Sn$_{4}$Zr$_{5}$ [P6$_{3}$/mcm, No. 193] | PBEsol | N(E) within ~0.4 eV of E$_{F}$ 0.566 states/eV per atom
Nb$_{2}$P$_{4}$Si$_{4}$TaW [I4mm, No. 107] | HSE06 | N(E) within ~0.4 eV of E$_{F}$ 0.170 states/eV per atom
Ge$_{4}$Hf$_{3}$Pd$_{4}$Zr [Cm, No. 8], +0.5% uniaxial strain along [100] | r²SCAN | N(E) within ~0.4 eV of E$_{F}$ 0.241 states/eV per atom | elastic strain energy 0.221 meV atom⁻¹ | uniaxial stress (tension positive) 0.819 GPa
NbO$_{6}$TaV [P4$_{2}$nm, No. 102], no spin | AM05 | N(E) within ~0.4 eV of E$_{F}$ 0.503 states/eV per atom
AgMnTiSe4 [Imma] | r²SCAN | N(E) within ~0.4 eV of E$_{F}$ 0.309 states/eV per atom | largest single-site spin moment (m$_{max}$) 3.996 μB
Se$_{6}$SnTe$_{4}$Zr$_{4}$ [P3m1, No. 156] | SG4 | N(E) within ~0.4 eV of E$_{F}$ 0.261 states/eV per atom
Sc9Al3O2 [P-3m1], -1.2% uniaxial strain along [11-20] | PBEsol (remark: doubtful: the average over energy may be far from the value at the Fermi level itself, and can even change the other way) | N(E) within ~0.4 eV of E$_{F}$ 0.840 states/eV per atom
NbV2W9 [Immm], +3.6% shear strain between [010] and [001] | HSE06 | N(E) within ~0.4 eV of E$_{F}$ 0.353 states/eV per atom | elastic strain energy 7.147 meV atom⁻¹ | shearing stress 4.108 GPa
Ag$_{3}$AlLa$_{2}$ [Fmmm, No. 69], +4.5% shear strain between [001] and [010] | PBEsol | N(E) within ~0.4 eV of E$_{F}$ 0.735 states/eV per atom | elastic strain energy 4.878 meV atom⁻¹ | shearing stress 1.510 GPa
Ag$_{3}$O$_{4}$Sb [P-43n, No. 218] | vdW-DF3-opt2 | N(E) within ~0.4 eV of E$_{F}$ 0.407 states/eV per atom
Al$_{3}$Cu$_{5}$Ir$_{4}$ [P3m1, No. 156] | SOGGA | N(E) within ~0.4 eV of E$_{F}$ 0.551 states/eV per atom
Al$_{8}$CaY$_{3}$ [R3m, No. 160], -1% biaxial strain in the (0001) plane | r²SCAN+rVV10 | N(E) within ~0.4 eV of E$_{F}$ 0.497 states/eV per atom
Al$_{6}$AsGa$_{2}$N$_{4}$Sb$_{3}$ [Cm, No. 8] | MS-PBEl | N(E) within ~0.4 eV of E$_{F}$ 0.239 states/eV per atom
Pd8Se7S [P1], at 1.5 GPa | PBEsol (remark: doubtful: the average over energy may be far from the value at the Fermi level itself, and can even change the other way) | N(E) within ~0.4 eV of E$_{F}$ 0.356 states/eV per atom
Sc9Al3N2 [P-3m1] | PBEsol (remark: doubtful: the average over energy may be far from the value at the Fermi level itself, and can even change the other way) | N(E) within ~0.4 eV of E$_{F}$ 0.753 states/eV per atom
BiIrO$_{8}$Tl$_{2}$ [Cmmm, No. 65] | r²SCAN | N(E) within ~0.4 eV of E$_{F}$ 0.138 states/eV per atom | spin polarization around the Fermi energy 31.84 % | largest single-site spin moment (m$_{max}$) 1.097 μB
HfZr2VN4 [Cm], -1.5% uniaxial strain along [100] | PBEsol | N(E) within ~0.4 eV of E$_{F}$ 0.402 states/eV per atom | largest single-site spin moment (m$_{max}$) 0.919 μB | elastic strain energy 3.047 meV atom⁻¹ | uniaxial stress (tension positive) -5.664 GPa
Al$_{2}$CrMnPt$_{4}$ [P4mm, No. 99] | HSE06 | N(E) within ~0.4 eV of E$_{F}$ 0.260 states/eV per atom | largest single-site spin moment (m$_{max}$) 4.263 μB
Y2Ag2MgGa2 [P-1], C2/m order | HSE03+SOC | N(E) within ~0.4 eV of E$_{F}$ 0.478 states/eV per atom
MoNbTe$_{4}$ [P-3m1, No. 164], +1% biaxial strain in the (0001) plane | rev-vdW-DF2 | N(E) within ~0.4 eV of E$_{F}$ 0.467 states/eV per atom | elastic strain energy 1.882 meV atom⁻¹ | average in-plane normal stress (+ tensile, − compressive) 1.297 GPa
HT-GePtTi | r²SCAN | N(E) within ~0.4 eV of E$_{F}$ 0.400 states/eV per atom | Hill shear modulus 80.45 GPa | polycrystalline Young's modulus (Hill) 211.0 GPa | polycrystalline Poisson's ratio ν (Hill average) 0.311 | longitudinal wave speed c$_{L}$ in a polycrystal 5.114 km/s | polycrystalline transverse sound velocity 2.677 km/s
Cu$_{5}$Ru$_{3}$Ta$_{8}$ [P4mm, No. 99] | optB86b-vdW | N(E) within ~0.4 eV of E$_{F}$ 0.582 states/eV per atom
Zr3NbAl2C2 [P3m1] | PBEsol+SOC | N(E) within ~0.4 eV of E$_{F}$ 0.408 states/eV per atom
TaPt3Se8 [C2/m], +0.8% uniaxial strain along [001] | HSE06+D3(BJ) | N(E) within ~0.4 eV of E$_{F}$ 0.231 states/eV per atom | elastic strain energy 0.445 meV atom⁻¹ | uniaxial stress (tension positive) 0.831 GPa